formula, space group, functional, mass per unit volume [g cm⁻³], mean NN distance [angstrom], unit-cell edge length a [angstrom], unit-cell parameter c [angstrom], average of the 6 shortest interatomic distances from the Pb site [angstrom]
CuZnPb2O6, R3, GGA-PBE, 8.361, 2.081, 5.498, 14.55, 2.250